First-principles data

Within r²SCAN, a Ti4C3(31-1) slab (C2/m) is found to have a workfunction of 3.9 eV.

Within r²SCAN, a BiHg8(1-21) slab (P-1) is found to have a workfunction of 4.2 eV.

a Pt2YLi3(10-1) slab (C2/m) was studied in r²SCAN, where its workfunction equals 3.0 eV.

a B2 MnV(211) slab was studied in r²SCAN, where its workfunction equals 3.9 eV.

Within r²SCAN, a Cu4TlS3(102) slab (P4/mmm) is found to have a workfunction of 4.9 eV.

a SnY3C(110) slab (Pm-3m) was studied in r2SCAN+rVV10, where its workfunction equals 2.7 eV.

a Ga5AgRh6(100) slab (Cmmm) was studied in r²SCAN, where its workfunction equals 4.7 eV.

The (10-12) surface of TiPtAl (P63/mmc) was studied in PBEsol, where its workfunction equals 4.4 eV.

Within r²SCAN, a Mo8W(211) slab (I4/mmm) is found to have a workfunction of 4.2 eV.

a Mo2NbO8(001) slab (C2/m) was studied in r2SCAN+rVV10, where its workfunction equals 5.8 eV.

a Sn4PtRh2(001) slab (C2/m) was studied in r²SCAN, where its workfunction equals 4.3 eV.

Within r²SCAN, an In2IrLi(110) slab (Fm-3m) is found to have a workfunction of 4.3 eV.

Within r²SCAN, a Ta5As4(210) slab (I4/m) is found to have a workfunction of 3.9 eV.

an Ag3BaTe3(30-31) slab (P6_3/m) was studied in r²SCAN, where its workfunction equals 4.9 eV.

Within r2SCAN+rVV10, a SnRhNb half-Heusler(110) slab is found to have a workfunction of 4.4 eV.

Within r²SCAN, the (101) surface of Pu2Al3Si4 (Cmce) is found to have a workfunction of 3.9 eV.